Relaxed structures from a DFT study of the reaction SiHCl3* → SiHCl2* + Cl* on Si-terminated MnP-type RhSi(011) (axes b < a < c) precovered with 3.8 CH2CHCH2 per nm²

They can include metastable forms and reference structures, such as a clean host or a free molecule. Learned potentials proposed many of the starting structures, and made any amorphous part.

A slab (C18H30Rh48Si48), relaxed in rev-vdW-DF2 with the first 48 atoms held:
144
Lattice="13.2151 0 0 -5.5688 11.9845 0 0 0 25" pbc="T T F"
Si 12.645 1.027 6
Si 5.431 1.414 6
Si 7.949 4.023 6
Si 0.735 4.41 6
Si 3.253 7.019 6
Si 9.255 7.406 6
Si -1.443 10.016 6
Si 4.559 10.403 6
Rh 10.353 0.718 6.726
Rh 1.421 2.201 6.726
Rh 5.657 3.714 6.726
Rh 9.94 5.197 6.726
Rh 0.961 6.71 6.726
Rh 5.244 8.194 6.726
Rh -3.735 9.707 6.726
Rh 0.548 11.19 6.726
Rh 3.475 0.243 6.992
Rh 7.711 1.756 6.992
Rh -1.221 3.239 6.992
Rh 3.015 4.752 6.992
Rh 7.298 6.235 6.992
Rh -1.681 7.748 6.992
Rh 2.602 9.231 6.992
Rh 6.838 10.744 6.992
Si 3.701 2.543 7.718
Si 9.702 2.93 7.718
Si -0.995 5.539 7.718
Si 5.006 5.926 7.718
Si 7.524 8.535 7.718
Si 0.31 8.922 7.718
Si 2.828 11.531 7.718
Si -4.386 11.918 7.718
Si 0.161 2.173 8.795
Si 6.162 2.559 8.795
Si 8.68 5.169 8.795
Si 1.466 5.556 8.795
Si 3.984 8.165 8.795
Si -3.23 8.552 8.795
Si -0.712 11.161 8.795
Si 5.289 11.548 8.795
Rh 6.848 0.35 9.521
Rh 11.084 1.863 9.521
Rh 2.152 3.346 9.521
Rh 6.388 4.859 9.521
Rh -2.544 6.343 9.521
Rh 1.692 7.856 9.521
Rh 5.975 9.339 9.521
Rh -3.004 10.852 9.521
Rh 4.23 1.386 9.726
Rh 8.434 2.936 9.709
Rh -0.459 4.388 9.714
Rh 3.744 5.921 9.713
Rh 8.058 7.374 9.703
Rh 3.36 10.383 9.716
Rh 7.566 11.933 9.692
Rh -0.943 8.955 9.764
Si 8.245 9.714 10.404
Si 9.114 0.727 10.459
Si 1.945 1.075 10.497
Si 4.427 3.707 10.471
Si 10.463 4.067 10.479
Si -0.286 6.707 10.462
Si 5.762 7.07 10.489
Si 1.067 10.09 10.501
Si 5.645 0.398 11.706
Si 11.636 0.823 11.718
Si 0.972 3.406 11.714
Si 6.944 3.812 11.738
Si 9.493 6.368 11.734
Si 2.332 6.767 11.667
Si 4.752 9.39 11.714
Si -2.438 9.787 11.717
Rh 6.809 10.55 12.095
Rh 7.712 1.581 12.182
Rh -1.376 3.17 12.197
Rh 3.048 4.568 12.194
Rh 7.143 6.167 12.205
Rh -1.687 7.544 12.217
Rh 2.417 9.146 12.208
Rh 3.278 0.154 12.257
Rh 8.824 8.568 12.327
Rh 0.679 1.138 12.437
Rh 4.992 2.585 12.426
Rh 9.21 4.113 12.437
Rh 0.316 5.59 12.424
Rh 4.127 11.584 12.4
Rh 4.547 7.136 12.482
Rh -0.21 10.114 12.572
Si 0.542 7.884 13.009
Si 6.581 8.358 13.219
Si -4.313 10.883 13.195
Si 1.903 11.35 13.247
Si 9.907 1.927 13.284
Si 2.693 2.332 13.291
Si 5.233 4.906 13.309
Si -1.969 5.268 13.297
C -1.102 10.586 14.722
H -1.5 11.604 14.719
H -1.813 9.764 14.83
C 0.228 10.363 15.015
C 1.292 11.398 15.082
C 9.975 1.735 15.206
C 2.435 2.603 15.187
H 7.699 4.696 15.163
C 5.507 4.925 15.222
C -1.907 5.347 15.23
C 6.825 8.793 15.232
C -4.61 10.607 15.238
H 6.468 0.422 15.283
H 2.496 3.701 15.306
H 0.528 9.347 15.291
C 8.169 9.26 15.348
H 9.061 1.161 15.439
H 8.953 8.497 15.383
H 5.73 11.983 15.396
H 1.416 2.292 15.471
H -0.829 5.346 15.469
H 5.469 6.005 15.46
H 6.03 9.515 15.46
H 7.871 11.389 15.459
H 10.886 4.391 15.574
C 11.181 1.041 15.723
H 4.517 2.122 15.714
H 9.859 2.732 15.66
C 6.798 4.334 15.679
H 4.651 4.454 15.73
H 6.652 7.811 15.689
H -3.618 10.821 15.654
H 9.521 6.476 15.807
H 2.086 11.149 15.8
C -2.598 6.491 15.87
C 3.476 1.913 15.996
C 12.111 1.587 16.516
C -1.991 7.505 16.501
C 6.926 3.405 16.635
H -0.903 7.539 16.599
H -0.245 1.016 16.872
H -1.175 2.624 16.856
H 7.902 3.012 16.92
C 3.251 1.052 16.995
H -2.552 8.319 16.963
H 6.06 3.024 17.182
H 2.237 0.809 17.325
H 4.073 0.566 17.525
